AcMo(BO3)2 (R-3) by r²SCAN+U => m*$_{DOS}$ (electrons) 2.6 mₑ, N$_{c}$ at room temperature 1.1e+20 cm⁻³, energy offset of the next same-spin conduction band 0.81 eV, energy offset to the CBM of the other spin channel 0.17 eV, hole eff. mass 2.6 mₑ, hole density-of-states effective mass 3.9 mₑ
silver vanadium fluoride Ag$_{3}$VF$_{8}$ (C222) by r²SCAN => m*$_{DOS}$ (electrons) 7.1 mₑ, N$_{c}$ at room temperature 4.7e+20 cm⁻³, energy offset of the next same-spin conduction band 0.00 eV, energy offset to the CBM of the other spin channel 0.47 eV, hole eff. mass 2.6 mₑ, hole density-of-states effective mass 2.2 mₑ
lithium scandium bromide LiSc$_{2}$Br$_{6}$ (C2/c) by r²SCAN+rVV10 => m*$_{DOS}$ (electrons) 3.2 mₑ, N$_{c}$ at room temperature 1.5e+20 cm⁻³, energy offset of the next same-spin conduction band 0.06 eV, hole eff. mass 12 mₑ, hole density-of-states effective mass 15 mₑ, N$_{V}$ (300 K) 1.5e+21 cm⁻³
thallium mercury fluoride Tl$_{2}$HgF$_{4}$ (Cmmm) by r²SCAN => m*$_{DOS}$ (electrons) 0.60 mₑ, N$_{c}$ at room temperature 1.2e+19 cm⁻³, energy of the next conduction band above the lowest one 1.43 eV, hole eff. mass 0.72 mₑ, hole density-of-states effective mass 0.80 mₑ, N$_{V}$ (300 K) 1.8e+19 cm⁻³
C$_{10}$H$_{11}$F$_{3}$O$_{2}$S (P2$_{1}$) by r²SCAN+rVV10 => m*$_{DOS}$ (electrons) 3.3 mₑ, N$_{c}$ at room temperature 1.5e+20 cm⁻³, energy of the next conduction band above the lowest one 0.26 eV, hole eff. mass 4.0 mₑ, hole density-of-states effective mass 4.5 mₑ, N$_{V}$ (300 K) 2.4e+20 cm⁻³
Ba2Sr3CaS6 (C2/m) by r²SCAN+rVV10 => m*$_{DOS}$ (electrons) 0.93 mₑ, N$_{c}$ at room temperature 2.2e+19 cm⁻³, energy of the next conduction band above the lowest one 0.59 eV, hole eff. mass 0.96 mₑ, hole density-of-states effective mass 2.1 mₑ, N$_{V}$ (300 K) 7.6e+19 cm⁻³
thallium cadmium vanadium fluoride TlCdVF$_{6}$ (Imma) by r²SCAN+U => m*$_{DOS}$ (electrons) 35 mₑ, N$_{c}$ at room temperature 5.2e+21 cm⁻³, energy offset of the next same-spin conduction band 0.00 eV, hole eff. mass 8.6 mₑ, hole density-of-states effective mass 10 mₑ, N$_{V}$ (300 K) 8.1e+20 cm⁻³
calcium nickel oxide CaNi$_{2}$O$_{4}$ (C2/c) by r²SCAN+U => m*$_{DOS}$ (electrons) 5.3 mₑ, N$_{c}$ at room temperature 3e+20 cm⁻³, energy offset of the next same-spin conduction band 0.15 eV, hole eff. mass 2.7 mₑ, hole density-of-states effective mass 4.1 mₑ, N$_{V}$ (300 K) 2.1e+20 cm⁻³